Computed values

When orthorhombic C6H2Br2N2O (P2_12_12_1) (pressurized to 4 GPa) is calculated with rVV10 (remark: doubtful), the hole eff. mass (directional harmonic avg.) is 4.631 mₑ. When CsAg3F6 (Cmmm) is calculated with DFT-PBEsol, the mean atomic volume is 17 Å^3/atom. When Li7Cu (Cmmm) is calculated with MS-PBEl (remark: doubtful: it includes the strain energy of another functional's geometry), the ΔE_f is 0.0 eV/atom. We ran DFT-HSE06 on monoclinic Ta2Sn2O7 (C2/m) ((001) plane strained biaxially by +3%) and found that its calculated E_g (direct) is 2.911 eV. We ran PBEsol+SOC on tetragonal OsRbCsCl4Br2 (I-4m2) and found that its magnetization M is 0.2 Bohr magnetons per atom. We ran M06-SX on monoclinic Hg2SiTe4 (C2) and found that its calculated VBM–CBM gap is 1.4 eV. We ran DFT-PBEsol on rhombohedral In3Ga4P5As2 (R3m) ((0001) plane strained biaxially by -3%) and found that its mean atomic volume is 22 Å^3/atom. We ran HSEsol on La2GaAl2Ge (P-6m2) and found that its calculated VBM–CBM gap is 0.0 eV. We ran LDA (VWN) on tetragonal AuRhMn (P4/nmm) and found that its density of states within about 0.2 eV of the Fermi energy is 0.962 states/eV per atom, its spin polarization ratio near the Fermi energy is 11.73 % and its largest on-site spin moment is 3.355 μB. We ran HISS on tetragonal MgBa5 (P4/mmm) and found that its K_0 is 10 GPa. When rhombohedral GeI3 (R-3) is calculated with PET-OMat-S+D3(BJ) (machine-learned potential), the mean atomic volume is 42 Å^3/atom. We ran MS-PBEl on C4H4I2HgN2 (C2/c) and found that its calculated E_g (direct) is 2.030 eV. When monoclinic C12H8AuN5O3 (C2) ((001) plane strained biaxially by +1.5%) is calculated with r2SCAN+D3(BJ), the mean atomic volume is 11 Å^3/atom. We ran DFT-r2SCAN on trigonal TaHfScO6 (P-31c) ((0001) plane strained biaxially by -1.5%) and found that its strain-induced change in total energy is 7.309 meV per atom and its mean in-plane stress (negative in compression) is -6.308 GPa. When orthorhombic SnTe3 (Cmcm) is calculated with DFT-HSE06 (remark: doubtful: it includes the strain energy of another functional's geometry), the ΔE_f is 0.0 eV/atom. When tetragonal ZrPb2O2Se2 (I4/mmm) (uniaxial strain ε = +1% along [110]) is calculated with SOGGA, the effective mass of electrons is 0.24 mₑ. We ran DFT-PBEsol on orthorhombic PbCoGdSi2 (Aem2) (pressurized to 10 GPa) and found that its magnetization M is 1.4 Bohr magnetons per atom. When Y3NbO7 (Cmcm) (+1.6% biaxial strain in the (001) plane) is calculated with DFT-PBEsol, the mean atomic volume is 13 Å^3/atom. When orthorhombic Ga2AgCuSe4 (Fmm2) is calculated with DFT-PBEsol, the mean atomic volume is 23 Å^3/atom. We ran DFT-HSE06 on orthorhombic NbNa3S2Se2 (Cmm2) and found that its mean atomic volume is 43 Å^3/atom. We ran OFR2 on Y6Sc2CN (P4/mmm) and found that its density of states within about 0.2 eV of the Fermi energy is 1.456 states/eV per atom. We ran SCAN on TiVO3 (Pm-3m) (remark: not the ground state) and found that its density of states within about 0.2 eV of the Fermi energy is 0.641 states/eV per atom, its spin polarization ratio near the Fermi energy is 99.94 % and its largest on-site spin moment is 2.738 μB. When Na3RuF7 (Cm) is calculated with SevenNet-l3i5 (machine-learned potential), the mean atomic volume is 14 Å^3/atom. We ran DFT-PBEsol on hexagonal Bi2FeY6 (P-62m) and found that its mean atomic volume is 27 Å^3/atom.